Relaxed structures from a DFT study of these cases:
- Cu on In's site with added H near the interface of amorphous HfO2 on amorphous In2O3
- Cu on In's site near the interface of amorphous HfO2 on amorphous In2O3

They can include metastable forms and reference structures, such as a clean host or a free molecule. Learned potentials proposed many of the starting structures, and made any amorphous part.

A periodic cell (CuHf40In51O158, charge -1, net moment 1 μB), relaxed in r2SCAN:
250
Lattice="11 0 0 0 11 0 0 0 26.2338" pbc="T T T"
O 10.887 9.501 0.007
Hf 7.719 8.143 0.214
O 5.833 9.489 0.248
Hf 5.531 5.523 0.304
O 9.525 7.167 0.273
O 10.973 4.579 0.396
O 3.848 6.489 0.527
In 9.833 0.238 0.638
O 1.059 0.86 0.554
In 1.777 5.712 0.621
O 7.73 0.859 0.736
O 2.707 3.699 0.988
O 2.788 9.713 1.103
In 5.721 0.37 1.378
In 0.747 2.923 1.402
In 4.307 8.325 1.42
O 3.775 1.303 1.587
O 6.454 7.226 1.621
O 8.663 9.348 1.662
O 9.883 2.002 1.882
In 10.721 8.354 1.901
In 7.919 2.922 2.033
O 5.565 4.644 2.081
O 1.518 7.3 2.081
In 2.111 0.186 2.439
O 6.097 2.053 2.61
In 4.178 3.111 2.685
O 1.01 4.803 2.87
O 8.266 4.825 2.903
O 0.192 10.219 3.049
O 5.608 10.201 3.206
O 1.354 1.992 3.276
In 7.476 9.236 3.327
In 6.509 5.976 3.421
O 4.248 7.544 3.397
In 10.139 5.361 3.602
O 10.056 7.482 3.742
In 2.352 6.489 3.794
In 10.254 1.475 3.91
O 8.226 2.106 4.089
O 3.486 4.563 4.161
O 7.182 7.614 4.475
O 2.67 10.611 4.482
In 6.328 1.012 4.554
O 4.332 2.059 4.624
In 1.562 3.649 4.649
O 10.423 3.464 4.738
In 4.229 9.101 4.841
O 7.929 10.526 4.874
In 0.794 9.648 5.032
O 2.235 8.095 5.271
O 6.417 5.056 5.375
In 8.308 3.616 5.586
O 1.266 5.626 5.562
In 8.978 7.559 5.63
O 10.701 0.52 5.675
O 9.232 5.528 5.666
In 4.789 3.775 5.803
In 3.193 0.916 6.124
O 5.091 10.749 6.113
O 6.661 2.446 6.202
O 1.814 2.597 6.426
O 10.37 8.944 6.447
O 4.632 7.986 6.621
In 8.984 10.585 6.647
In 10.76 5.007 7.048
In 2.631 6.764 6.971
In 6.04 6.404 7.097
O 4.195 5.259 7.228
O 7.604 7.966 7.154
O 4.197 2.392 7.43
O 9.612 3.182 7.434
In 0.311 1.646 7.527
O 1.867 10.924 7.576
In 5.992 1.416 7.858
In 5.732 9.411 7.883
O 7.389 10.824 7.992
O 1.593 5.06 8.135
O 10.135 6.549 8.299
O 10.111 0.181 8.372
In 2.94 3.606 8.548
O 7.265 5.209 8.538
O 1.727 7.744 8.539
In 0.38 9.306 8.551
O 4.684 0.012 8.964
In 8.293 7.239 9.042
O 5.948 7.672 9.04
O 1.484 2.168 9.358
In 8.674 3.606 9.401
In 2.658 0.355 9.594
O 6.6 2.459 9.552
O 9.578 8.968 9.639
In 0.776 6.103 9.744
O 10.476 4.404 9.965
In 8.653 10.93 9.991
In 6.002 4.541 10.136
O 4.019 4.111 10.208
Cu 4.767 7.416 10.394
O 1.392 9.949 10.409
O 9.297 1.912 10.662
In 5.581 0.982 10.848
O 6.782 10.295 10.754
In 0.307 2.871 11.117
O 3.118 7.124 11.103
O 8.132 7.246 11.063
O 3.585 1.128 11.338
O 7.719 4.36 11.289
O 5.5 6.068 11.543
O 0.385 7.161 11.465
O 1.548 4.684 11.581
In 9.713 8.366 11.757
In 1.947 8.612 11.906
In 3.525 5.249 12.034
O 9.052 10.333 12.066
In 8.206 2.766 12.496
O 6.651 1.331 12.579
In 7.213 6.627 12.737
O 0.934 1.598 12.779
O 10.188 3.69 12.914
In 10.991 5.57 12.898
In 7.082 10.301 12.993
In 3.001 2.178 13.064
O 4.462 3.631 13.14
O 6.056 8.507 13.234
O 0.308 9.099 13.309
O 9.384 6.989 13.462
O 3.258 8.996 13.496
In 10.276 10.892 13.605
O 9.221 1.624 14.042
O 3.888 6.042 14.106
O 7.186 3.524 14.314
O 1.635 3.882 14.25
O 3.634 0.935 14.601
Hf 0.138 2.644 14.593
O 6.468 6.124 14.603
O 0.7 6.367 14.718
Hf 4.641 8.005 14.677
O 8.862 9.416 14.657
In 2.242 10.329 14.743
Hf 5.373 4.284 14.844
O 6.88 0.315 15.149
Hf 10.414 7.988 15.136
O 0.534 0.522 15.187
Hf 2.385 5.482 15.491
Hf 7.92 2.157 15.647
O 9.708 3.613 15.691
O 1.218 8.767 15.709
O 6.255 8.45 15.9
O 3.591 3.851 15.954
O 3.87 9.688 16.061
Hf 4.926 0.566 16.185
O 5.88 2.542 16.321
O 9.165 6.494 16.261
O 3.395 7.125 16.314
Hf 7.131 6.81 16.529
Hf 8.062 10.022 16.472
O 9.152 0.768 16.592
O 0.908 2.44 16.621
O 5.727 5.289 16.755
O 10.024 9.267 16.899
Hf 9.393 4.7 17.3
Hf 2.333 8.497 17.344
Hf 0.116 0.751 17.394
O 1.737 5.046 17.371
O 8.058 3.18 17.513
O 6.248 10.695 17.502
O 3.655 1.125 17.626
Hf 2.58 3.11 17.646
O 7.838 8.326 17.82
O 1.509 10.37 17.887
Hf 6.257 3.917 18.041
O 0.698 7.465 18.126
O 7.656 5.57 18.293
O 4.407 3.391 18.579
O 10.617 4.435 18.8
Hf 9.952 8.587 18.824
O 8.497 10.351 18.821
O 10.089 1.542 19.037
O 1.507 1.645 18.967
Hf 6.587 9.643 19.13
O 3.188 9.009 19.192
Hf 2.93 0.122 19.36
Hf 1.222 5.812 19.354
O 5.836 7.802 19.381
O 2.135 3.873 19.638
O 3.166 6.234 19.589
O 9.084 7.151 19.912
O 4.967 10.687 19.923
Hf 0.247 2.908 20.128
O 6.133 4.436 20.116
Hf 7.155 6.375 20.225
O 10.514 9.881 20.259
Hf 8.957 0.571 20.418
Hf 4.09 3.639 20.536
Hf 4.033 7.646 20.519
O 7.211 1.772 20.587
O 0.523 7.405 20.645
O 3.671 1.673 20.798
O 7.195 10.215 21.062
O 0.298 4.894 21.191
O 1.945 10.718 21.217
O 9.592 2.463 21.34
O 8.436 5.108 21.31
Hf 5.632 0.745 21.534
O 5.49 6.631 21.533
Hf 0.862 9.073 21.735
Hf 7.453 3.458 21.831
Hf 9.918 6.505 21.836
O 1.1 2.444 21.994
O 3.207 4.707 21.988
O 7.812 7.577 21.988
O 2.799 8.029 22.065
O 5.38 2.818 22.164
O 9.337 0.098 22.373
O 10.024 8.501 22.642
O 4.269 10.896 22.731
Hf 2.491 1.042 22.811
Hf 8.058 9.536 22.88
Hf 1.33 4.427 23.021
O 6.475 4.753 23.211
O 0.649 6.437 23.219
Hf 10.246 1.759 23.279
Hf 6.521 6.775 23.386
O 6.797 0.291 23.516
O 8.226 2.743 23.507
Hf 4.452 4.382 23.619
O 6.174 8.804 23.648
O 0.833 0.568 23.821
O 2.999 2.807 23.813
O 1.166 9.011 23.827
O 9.199 6.267 23.894
O 10.763 3.63 24.002
O 4.598 6.411 24.02
Hf 2.639 7.288 24.031
O 2.513 5.212 24.5
Hf 5.045 10.288 24.54
Hf 10.479 7.855 24.688
O 8.591 9.003 24.798
O 3.156 0.426 24.861
O 3.53 8.905 24.92
O 9.379 1.093 25.016
Hf 7.45 1.742 25.099
In 9.396 4.722 25.305
O 6.918 6.537 25.431
O 4.972 3.885 25.521
Hf 1.786 10.098 25.542
O 5.492 1.133 25.567
O 1.273 7.345 25.611
In 3.538 2.246 25.873
O 7.853 3.563 26.16

A periodic cell (CuHf40In51O158, charge -1, net moment 1 μB), relaxed in r2SCAN:
250
Lattice="11 0 0 0 11 0 0 0 26.2338" pbc="T T T"
O 10.908 9.507 0.035
O 9.55 7.145 0.223
Hf 7.72 8.209 0.187
O 5.935 9.504 0.18
Hf 5.587 5.537 0.348
O 0.061 4.598 0.394
In 9.875 0.272 0.614
O 1.091 0.826 0.592
In 1.859 5.746 0.585
O 3.936 6.54 0.616
O 7.771 0.902 0.732
O 2.756 3.707 1.016
O 2.877 9.644 1.174
In 5.771 0.345 1.373
In 0.791 2.942 1.446
O 3.807 1.278 1.602
In 4.473 8.349 1.618
O 6.527 7.253 1.703
O 8.694 9.308 1.67
O 9.915 2.015 1.912
In 10.71 8.302 1.94
In 7.93 2.894 2.062
O 5.622 4.591 2.103
O 1.499 7.222 2.138
In 2.152 0.13 2.487
O 6.132 1.962 2.684
In 4.223 3.061 2.716
O 1.004 4.711 2.935
O 8.277 4.788 2.927
O 5.549 9.94 3.011
O 0.231 10.131 3.069
O 1.372 1.923 3.291
In 7.458 9.062 3.302
In 6.498 5.897 3.506
O 4.297 7.383 3.538
In 10.142 5.282 3.674
In 2.364 6.388 3.835
O 10.026 7.41 3.797
In 10.277 1.445 3.927
O 8.245 2.063 4.153
O 3.521 4.467 4.197
O 2.68 10.47 4.49
In 6.339 0.913 4.621
O 4.335 1.958 4.65
O 7.166 7.527 4.586
In 1.612 3.55 4.68
O 10.471 3.395 4.848
O 7.93 10.448 4.753
In 4.242 8.941 4.987
In 0.811 9.534 5.046
O 6.403 4.883 5.428
O 2.259 7.983 5.373
O 1.287 5.529 5.6
O 10.722 0.428 5.658
In 8.263 3.493 5.683
O 9.193 5.399 5.714
In 8.966 7.432 5.728
In 4.777 3.585 5.891
O 5.078 10.64 6.026
In 3.208 0.779 6.123
O 6.63 2.286 6.329
O 1.857 2.439 6.409
O 10.349 8.856 6.463
In 9.004 10.542 6.543
O 4.674 7.819 6.794
In 10.773 4.77 7.008
In 2.608 6.622 7.058
In 6.027 6.138 7.183
O 4.153 5.07 7.259
O 7.568 7.67 7.304
O 9.603 2.965 7.444
In 0.338 1.511 7.537
O 1.825 10.783 7.526
O 4.198 2.191 7.608
O 7.373 10.575 7.76
In 5.971 1.145 7.979
O 10.204 6.468 8.141
In 5.897 9.05 8.083
O 1.573 4.868 8.158
O 10.091 0.023 8.378
O 7.321 4.902 8.588
In 0.285 9.102 8.581
In 3.055 3.565 8.71
O 1.741 7.593 8.673
O 4.622 10.645 8.942
In 8.422 6.909 9.094
O 5.904 7.083 9.246
O 1.506 2.109 9.361
In 8.521 3.253 9.385
In 2.603 0.234 9.475
O 7.121 1.586 9.654
In 0.641 5.937 9.7
O 9.473 8.759 9.707
O 10.235 4.305 9.894
In 8.561 10.8 9.901
O 6.775 9.517 10.084
O 4.258 4.323 10.211
In 6.105 5.237 10.382
O 1.299 9.885 10.357
O 9.434 1.708 10.851
Cu 5.973 8.002 10.961
In 5.409 10.882 10.982
In 0.243 2.916 11.085
O 3.617 0.888 11.183
O 8.012 6.679 11.174
O 7.509 3.991 11.348
O 1.574 4.657 11.28
O 0.221 7.151 11.323
In 9.429 8.186 11.816
O 5.106 6.57 11.937
In 1.663 8.644 11.947
In 3.487 5.124 12.034
O 8.705 10.157 12.124
In 7.868 2.144 12.286
O 5.478 9.137 12.395
O 6.418 0.741 12.529
O 1.077 1.87 12.756
O 2.481 6.873 12.805
In 3.201 1.958 12.867
O 10.175 4.071 12.919
In 8.331 5.25 12.925
O 4.479 3.528 13.025
In 0.502 5.758 12.999
O 0.065 9.07 13.303
O 3.081 9.351 13.335
O 9.576 6.897 13.512
In 6.99 9.985 13.599
In 10.131 10.864 13.62
Hf 4.372 7.755 13.673
O 9.293 1.706 13.922
O 7.161 3.194 14.046
O 1.608 4.21 14.159
O 4.21 5.763 14.258
O 6.94 5.673 14.415
Hf 0.182 2.828 14.49
O 3.782 1.037 14.616
Hf 5.415 4.182 14.757
O 6.04 8.242 14.765
O 8.772 9.454 14.783
In 2.305 10.526 14.826
O 0.541 0.682 15.094
O 0.665 6.421 15.117
Hf 10.435 8 15.227
O 6.953 0.377 15.27
Hf 2.525 5.587 15.514
Hf 8.019 2.285 15.642
O 9.656 3.733 15.623
O 1.132 9.045 15.727
O 3.597 3.816 15.915
O 3.321 7.446 15.87
Hf 6.958 6.954 16.062
O 9.01 6.631 16.193
Hf 4.96 0.736 16.309
O 5.972 2.707 16.297
O 3.763 10.062 16.413
O 0.973 2.656 16.513
O 9.291 0.922 16.592
O 5.701 5.451 16.603
Hf 8.182 10.202 16.658
O 9.894 9.073 17.024
Hf 9.356 4.909 17.246
Hf 2.437 8.659 17.217
O 7.074 8.604 17.279
Hf 0.211 0.994 17.381
O 2.03 5.242 17.442
O 8.079 3.352 17.489
O 6.374 0.106 17.647
Hf 2.645 3.24 17.65
O 3.691 1.352 17.729
Hf 6.283 4.151 17.984
O 1.363 10.442 18.005
O 0.857 7.551 18.113
O 7.633 5.745 18.247
O 4.441 3.661 18.558
O 10.687 4.606 18.684
O 8.549 10.241 18.837
O 1.5 1.799 18.918
O 10.087 1.651 19.015
Hf 10.312 8.717 18.99
O 3.209 9.074 19.148
Hf 6.534 9.764 19.102
Hf 1.325 5.933 19.335
Hf 2.923 0.211 19.358
O 5.876 7.932 19.456
O 2.153 3.977 19.664
O 3.261 6.295 19.716
O 9.089 7.389 19.806
O 4.935 10.742 19.956
Hf 0.24 3.068 20.098
O 6.197 4.556 20.105
Hf 7.194 6.498 20.189
Hf 8.965 0.648 20.407
O 10.58 10.115 20.406
Hf 4.12 3.795 20.527
O 7.227 1.869 20.587
O 0.523 7.636 20.606
Hf 4.079 7.79 20.552
O 3.714 1.805 20.746
O 7.203 10.318 21.032
O 0.311 5.06 21.15
O 2.031 10.83 21.204
O 9.6 2.585 21.308
O 8.492 5.242 21.269
Hf 5.637 0.867 21.522
O 5.526 6.718 21.546
Hf 7.486 3.578 21.796
Hf 9.929 6.659 21.832
Hf 0.922 9.245 21.837
O 1.119 2.601 21.96
O 3.22 4.787 22.028
O 7.866 7.673 21.978
O 5.399 2.939 22.148
O 2.821 8.161 22.085
O 9.267 0.25 22.374
O 10.056 8.64 22.673
O 4.288 0.041 22.751
Hf 2.497 1.166 22.814
Hf 8.06 9.645 22.876
Hf 1.328 4.546 23.007
O 6.514 4.838 23.208
O 0.679 6.565 23.195
Hf 10.241 1.889 23.251
Hf 6.553 6.851 23.373
O 6.809 0.365 23.531
O 8.208 2.807 23.478
Hf 4.486 4.448 23.63
O 6.186 8.883 23.602
O 0.796 0.639 23.658
O 3.037 2.872 23.847
O 9.232 6.361 23.869
O 1.212 9.101 23.886
O 10.752 3.76 23.979
O 4.62 6.476 24.015
Hf 2.684 7.362 24.032
O 2.513 5.291 24.523
Hf 5.066 10.353 24.531
Hf 10.51 7.944 24.699
O 8.613 9.078 24.802
O 3.116 0.454 24.888
O 3.593 8.952 24.916
O 9.418 1.204 25.018
Hf 7.481 1.826 25.097
In 9.432 4.87 25.382
O 6.923 6.592 25.444
O 5.002 3.941 25.529
O 5.511 1.181 25.59
O 1.34 7.437 25.633
Hf 1.87 10.053 25.667
In 3.574 2.267 25.893
O 7.888 3.634 26.181

A periodic cell (CuHf40In51O158, charge -1, net moment 1 μB), relaxed in r2SCAN:
250
Lattice="11 0 0 0 11 0 0 0 26.2338" pbc="T T T"
O 10.919 9.52 0.064
Hf 5.43 5.585 0.236
O 9.516 7.163 0.239
Hf 7.728 8.238 0.23
O 5.892 9.546 0.215
O 10.994 4.625 0.467
In 9.84 0.266 0.601
O 1.113 0.869 0.57
O 3.822 6.626 0.622
O 7.752 0.904 0.728
In 1.754 5.808 0.799
O 2.737 3.767 0.998
O 2.868 9.736 1.159
In 5.755 0.421 1.37
In 0.8 2.941 1.407
O 3.809 1.357 1.592
In 4.434 8.418 1.598
O 8.72 9.381 1.69
O 9.94 2.011 1.844
O 6.533 7.44 1.788
In 7.98 2.938 2.024
O 5.57 4.74 2.026
In 10.724 8.443 2.012
O 1.512 7.41 2.231
In 2.181 0.214 2.485
O 6.129 2.115 2.6
In 4.207 3.181 2.686
O 8.309 4.832 2.916
O 1.096 4.886 2.915
O 5.609 10.136 3.105
O 0.254 10.264 3.155
O 1.42 2.031 3.281
In 7.451 9.102 3.32
In 6.555 5.968 3.422
O 4.308 7.544 3.534
In 10.186 5.342 3.642
O 9.946 7.433 3.73
In 10.317 1.418 3.855
In 2.403 6.525 3.907
O 8.291 2.066 4.047
O 3.537 4.596 4.203
In 6.388 1.009 4.494
O 2.762 10.6 4.477
O 4.361 2.102 4.588
O 10.465 3.436 4.636
O 7.168 7.562 4.631
In 1.598 3.683 4.705
O 7.975 10.487 4.762
In 4.331 9.106 4.984
In 0.941 9.708 5.175
O 6.525 4.968 5.331
O 2.347 8.113 5.405
In 8.419 3.547 5.582
O 10.743 0.524 5.665
O 1.326 5.614 5.688
In 9.034 7.475 5.673
In 4.875 3.734 5.818
O 9.371 5.453 5.857
O 5.159 10.857 5.993
In 3.252 0.96 6.076
O 6.734 2.395 6.187
O 10.402 8.9 6.42
O 1.861 2.606 6.466
In 9.039 10.561 6.533
O 4.817 8.014 6.767
In 6.175 6.335 6.975
In 2.741 6.722 7.045
O 4.335 5.25 7.21
O 7.724 7.745 7.324
O 9.645 2.982 7.36
In 10.826 4.902 7.365
O 1.905 10.886 7.425
In 0.362 1.544 7.519
O 4.302 2.345 7.462
In 6.023 1.154 7.694
O 7.449 10.584 7.831
In 5.91 9.131 8.244
O 1.773 5.028 8.266
O 10.162 0.019 8.353
O 10.51 6.734 8.372
O 7.401 5.044 8.486
In 3.066 3.501 8.625
O 1.958 7.85 8.576
In 0.237 9.007 8.567
O 4.643 10.823 8.857
In 8.576 6.929 9.075
O 1.56 2.071 9.348
In 8.514 3.32 9.286
O 5.928 7.251 9.284
In 2.6 0.118 9.474
O 6.965 1.777 9.463
O 10.345 4.322 9.604
O 9.475 8.843 9.738
In 1.224 6.186 9.892
In 8.615 10.841 9.865
In 5.991 5.252 10.087
O 4.253 4.174 10.19
O 6.701 9.777 10.259
O 1.268 9.861 10.452
In 5.607 0.563 10.707
O 9.389 1.78 10.687
In 0.241 2.933 10.947
Cu 6.145 8.062 11.034
O 2.922 6.912 11.109
O 8.099 6.899 11.084
O 3.624 0.84 11.219
O 7.476 4.16 11.235
O 1.537 4.553 11.47
O 0.25 7.055 11.504
In 9.555 8.234 11.837
In 1.874 8.486 11.918
In 3.548 5.133 11.987
O 5.546 6.312 11.971
O 8.991 10.274 12.037
O 6.679 1.041 12.38
In 8.167 2.527 12.369
O 0.947 1.677 12.65
O 10.036 3.725 12.781
In 7.715 5.67 12.761
O 6.182 8.792 12.766
In 3.082 1.892 12.898
In 0.134 5.489 12.998
O 4.353 3.472 13.111
In 10.581 0.04 13.17
O 0.197 9.057 13.314
In 7.331 10.358 13.412
O 9.38 6.825 13.497
O 3.267 8.811 13.47
Hf 4.943 7.604 13.805
O 9.222 1.528 13.979
O 7.15 3.474 14.148
O 3.829 5.824 14.116
O 1.377 4.055 14.246
O 6.494 6.016 14.415
O 3.729 0.792 14.528
Hf 0.082 2.638 14.583
Hf 5.242 4.199 14.812
O 0.693 6.501 14.783
O 8.675 9.311 14.782
In 2.339 10.194 14.779
O 0.621 0.529 15.011
O 6.902 0.393 15.222
Hf 10.36 8.037 15.194
O 5.78 8.266 15.417
Hf 7.915 2.248 15.618
Hf 2.322 5.548 15.583
O 9.637 3.649 15.654
O 1.138 8.867 15.807
O 3.474 3.812 15.925
O 5.841 2.627 16.249
O 9.028 6.545 16.211
Hf 4.849 0.595 16.29
Hf 6.946 6.914 16.33
O 3.215 7.051 16.506
O 3.643 9.937 16.491
O 9.206 0.878 16.603
O 0.877 2.436 16.564
O 5.644 5.341 16.626
Hf 8.12 10.146 16.598
O 9.904 9.141 17.006
Hf 9.312 4.809 17.276
Hf 0.102 0.812 17.443
O 1.62 5 17.41
Hf 2.375 8.552 17.392
O 7.986 3.276 17.471
O 7.286 8.487 17.531
O 6.284 10.907 17.551
O 3.596 1.254 17.696
Hf 2.521 3.129 17.666
Hf 6.196 4.049 18
O 7.547 5.694 18.226
O 0.713 7.444 18.157
O 1.222 10.298 18.188
O 4.347 3.556 18.545
O 10.508 4.499 18.81
O 8.514 10.27 18.848
O 10.037 1.575 19.044
O 1.441 1.696 18.957
Hf 10.237 8.692 18.997
Hf 6.525 9.705 19.13
O 3.147 9.024 19.307
Hf 2.866 0.148 19.415
Hf 1.2 5.835 19.356
O 5.787 7.895 19.521
O 2.078 3.894 19.663
O 3.149 6.223 19.668
O 9.025 7.339 19.817
O 4.925 10.773 19.902
Hf 0.181 2.978 20.13
O 6.117 4.514 20.085
Hf 7.133 6.459 20.211
Hf 8.918 0.596 20.446
Hf 4.053 3.724 20.519
O 10.496 10.037 20.465
O 7.184 1.832 20.584
O 0.458 7.573 20.646
Hf 4 7.646 20.611
O 3.631 1.746 20.788
O 7.162 10.28 21.059
O 0.268 5.011 21.183
O 9.55 2.537 21.33
O 8.421 5.204 21.282
O 1.963 10.772 21.262
Hf 5.595 0.821 21.519
O 5.491 6.636 21.616
Hf 7.443 3.527 21.809
Hf 9.865 6.624 21.856
Hf 0.873 9.167 21.866
O 1.058 2.539 22.004
O 3.178 4.756 21.992
O 7.821 7.651 21.976
O 5.357 2.903 22.129
O 2.766 8.038 22.155
O 9.246 0.212 22.416
O 10.012 8.595 22.712
O 4.26 10.966 22.739
Hf 2.475 1.122 22.838
Hf 8.028 9.614 22.908
Hf 1.284 4.52 23.026
O 6.494 4.779 23.244
Hf 10.224 1.849 23.275
O 0.548 6.502 23.266
Hf 6.61 6.786 23.433
O 6.775 0.326 23.531
O 8.19 2.767 23.473
Hf 4.444 4.435 23.597
O 6.188 8.823 23.667
O 0.794 0.608 23.758
O 3.003 2.858 23.832
O 9.067 6.348 23.882
O 1.182 9.048 23.925
O 10.72 3.73 24.021
Hf 2.668 7.331 24.134
O 4.665 6.424 24.163
O 2.519 5.27 24.46
Hf 5.062 10.336 24.543
Hf 10.477 7.918 24.738
O 8.61 9.108 24.839
O 3.139 0.466 24.87
O 9.39 1.179 25.02
O 3.564 8.954 24.952
Hf 7.455 1.819 25.102
In 9.408 4.865 25.389
O 4.962 3.917 25.503
O 6.905 6.606 25.531
O 5.496 1.188 25.569
Hf 1.844 10.119 25.641
O 1.278 7.352 25.672
In 3.549 2.285 25.884
O 7.895 3.607 26.159

A periodic cell (CuHf40In51O158), relaxed in r2SCAN:
250
Lattice="11 0 0 0 11 0 0 0 26.2338" pbc="T T T"
O 10.921 9.51 0.051
Hf 5.382 5.537 0.188
O 9.534 7.17 0.244
O 5.886 9.518 0.229
Hf 7.757 8.238 0.251
O 0.039 4.615 0.421
In 9.868 0.269 0.587
O 1.134 0.859 0.565
O 7.767 0.901 0.73
O 3.825 6.613 0.666
In 1.75 5.827 0.795
O 2.769 3.764 0.993
O 2.869 9.713 1.144
In 5.775 0.404 1.381
In 0.826 2.951 1.418
O 3.827 1.341 1.596
In 4.452 8.415 1.605
O 8.717 9.395 1.722
O 9.97 2.004 1.837
O 6.611 7.496 1.892
In 8.003 2.885 2.011
O 5.6 4.729 1.982
In 10.693 8.45 2.03
O 1.457 7.392 2.254
In 2.189 0.198 2.472
O 6.141 2.109 2.61
In 4.227 3.174 2.688
O 8.394 4.791 2.841
O 1.09 4.866 2.912
O 5.655 10.159 3.15
O 0.256 10.264 3.172
O 1.44 2.021 3.289
In 6.672 5.888 3.356
In 7.449 9.018 3.378
O 4.276 7.604 3.552
In 10.208 5.346 3.685
O 9.839 7.44 3.742
In 10.346 1.397 3.85
In 2.415 6.53 3.908
O 8.306 1.994 4.051
O 3.549 4.591 4.198
In 6.392 0.969 4.506
O 2.75 10.618 4.491
O 4.381 2.096 4.604
O 10.471 3.413 4.655
In 1.613 3.682 4.706
O 7.117 7.443 4.736
O 7.914 10.378 4.872
In 4.303 9.136 5.02
O 6.581 4.824 5.237
In 0.931 9.73 5.204
O 2.333 8.125 5.424
In 8.445 3.48 5.6
O 10.699 0.513 5.686
O 1.321 5.621 5.676
In 9.056 7.464 5.746
In 4.899 3.699 5.844
O 9.374 5.436 5.869
O 5.137 10.864 6.035
In 3.25 0.978 6.086
O 6.785 2.296 6.249
O 1.874 2.628 6.489
O 10.39 8.912 6.457
In 8.986 10.546 6.606
In 6.21 6.395 6.668
O 4.802 8.033 6.828
In 2.767 6.733 7.042
O 4.425 5.31 7.131
O 9.654 2.989 7.389
In 10.842 4.923 7.388
O 7.676 7.7 7.394
O 1.896 10.917 7.43
In 0.343 1.551 7.504
O 4.326 2.349 7.512
In 6.011 1.08 7.743
O 7.401 10.456 8.007
O 1.815 5.062 8.258
O 10.122 0.051 8.36
O 10.491 6.766 8.37
In 5.837 9.038 8.417
O 7.425 5.028 8.459
O 1.959 7.872 8.566
In 0.199 8.991 8.585
In 3.028 3.47 8.656
O 4.616 10.8 8.924
In 8.562 6.885 9.12
In 8.548 3.32 9.302
O 1.504 2.097 9.352
In 2.551 0.163 9.484
O 7.008 1.641 9.544
O 10.371 4.355 9.603
O 5.884 7.279 9.578
O 9.405 8.876 9.734
In 1.309 6.233 9.897
In 8.601 10.89 9.886
In 5.999 5.144 9.993
O 4.198 4.217 10.19
O 1.208 9.902 10.42
O 6.387 9.567 10.597
O 9.422 1.788 10.738
In 5.502 0.524 10.777
In 0.244 3 10.978
O 8.176 6.869 11.135
O 2.978 7.05 11.114
O 3.543 0.995 11.211
O 7.517 4.116 11.177
Cu 5.913 7.923 11.311
O 1.601 4.623 11.487
O 0.284 7.123 11.464
In 9.561 8.264 11.822
O 5.683 6.156 11.881
In 1.853 8.582 11.914
In 3.643 5.325 12.014
O 8.854 10.275 12.019
In 8.072 2.478 12.333
O 6.6 0.961 12.426
O 0.912 1.72 12.679
O 10.052 3.804 12.781
In 7.74 5.659 12.782
In 3.042 2.112 12.88
In 0.16 5.554 12.953
In 10.448 0.109 13.123
O 4.349 3.662 13.138
O 5.854 8.57 13.064
O 0.133 9.155 13.263
In 7.162 10.176 13.369
O 9.439 6.878 13.517
O 3.103 9.093 13.485
O 9.194 1.611 13.935
O 7.104 3.449 14.052
O 1.428 4.088 14.244
O 3.969 6.072 14.182
O 3.607 1.013 14.543
Hf 0.047 2.714 14.547
O 6.783 5.923 14.61
O 0.79 6.578 14.689
Hf 4.447 8.087 14.679
O 8.668 9.317 14.735
Hf 5.329 4.326 14.818
In 2.173 10.452 14.782
O 0.438 0.599 15.033
Hf 10.388 8.084 15.12
O 6.855 0.41 15.155
Hf 2.357 5.551 15.519
Hf 7.898 2.278 15.573
O 9.602 3.7 15.605
O 6.113 8.42 15.729
O 1.155 8.895 15.727
O 3.515 3.885 15.908
O 3.822 9.792 16.029
Hf 4.867 0.643 16.168
O 5.857 2.675 16.213
O 9.238 6.601 16.311
O 3.293 7.248 16.287
Hf 7.125 6.873 16.415
Hf 8.059 10.165 16.521
O 9.102 0.923 16.559
O 0.836 2.483 16.555
O 5.633 5.424 16.702
O 10.036 9.499 16.929
Hf 9.36 4.785 17.286
Hf 0.054 0.786 17.357
O 7.985 3.287 17.445
O 1.688 5.113 17.365
Hf 2.24 8.575 17.388
O 6.184 10.73 17.458
O 3.63 1.212 17.598
Hf 2.518 3.156 17.624
O 7.778 8.424 17.718
O 1.522 10.464 17.855
Hf 6.198 4.056 17.991
O 7.613 5.668 18.23
O 0.637 7.548 18.159
O 4.358 3.485 18.524
O 10.572 4.485 18.787
Hf 9.889 8.657 18.806
O 8.427 10.426 18.8
O 1.474 1.709 18.922
O 10.069 1.563 19.013
Hf 6.527 9.697 19.118
O 3.156 9.062 19.21
Hf 2.899 0.18 19.37
Hf 1.181 5.865 19.387
O 5.812 7.856 19.402
O 2.096 3.927 19.616
O 3.125 6.3 19.592
O 9.034 7.221 19.89
O 4.941 10.758 19.897
Hf 0.219 2.951 20.115
O 6.095 4.51 20.072
Hf 7.118 6.432 20.242
O 10.473 9.905 20.244
Hf 8.92 0.62 20.411
Hf 4.06 3.678 20.498
O 7.183 1.808 20.568
Hf 4.013 7.683 20.553
O 0.503 7.432 20.7
O 3.634 1.72 20.776
O 7.166 10.24 21.048
O 0.274 4.94 21.186
O 1.915 10.754 21.197
O 9.563 2.508 21.307
O 8.415 5.15 21.282
Hf 5.613 0.783 21.537
O 5.476 6.693 21.594
Hf 7.441 3.493 21.808
Hf 0.839 9.114 21.763
Hf 9.87 6.558 21.858
O 1.071 2.49 21.98
O 3.186 4.735 21.952
O 7.809 7.609 21.99
O 5.359 2.867 22.123
O 2.772 8.037 22.096
O 9.314 0.14 22.348
O 10.01 8.55 22.664
O 4.249 10.919 22.718
Hf 2.465 1.071 22.818
Hf 8.04 9.58 22.884
Hf 1.292 4.464 23.026
O 6.478 4.776 23.204
Hf 10.226 1.803 23.257
O 0.535 6.439 23.297
O 6.773 0.309 23.483
O 8.192 2.731 23.456
Hf 6.609 6.774 23.465
Hf 4.433 4.402 23.569
O 6.197 8.806 23.668
O 0.801 0.596 23.778
O 2.982 2.827 23.806
O 9.046 6.32 23.898
O 1.173 9.025 23.858
O 10.722 3.676 24.005
Hf 2.656 7.315 24.075
O 4.668 6.389 24.171
O 2.536 5.251 24.432
Hf 5.06 10.305 24.536
Hf 10.483 7.898 24.718
O 8.614 9.076 24.822
O 3.147 0.431 24.858
O 3.563 8.921 24.915
O 9.371 1.114 24.983
Hf 7.453 1.795 25.095
In 9.43 4.825 25.375
O 4.965 3.855 25.461
O 5.508 1.142 25.562
O 6.874 6.608 25.582
Hf 1.844 10.073 25.615
O 1.311 7.38 25.653
In 3.535 2.245 25.879
O 7.917 3.57 26.135
